Computed values

| compound | space group | functional | result | measured |
|---|---|---|---|---|
| chromium(II) fluoride (CrF₂) | P2₁/c | vdW-DF-cx | spin magnetic moment of Cr 3.05 μ_B | ordered moment = 4 μB (distorted rutile, for Cr) |
| GaGd₄S₉Sb | Aea2 | LAK | spin magnetic moment of Gd 7.00 μ_B | - |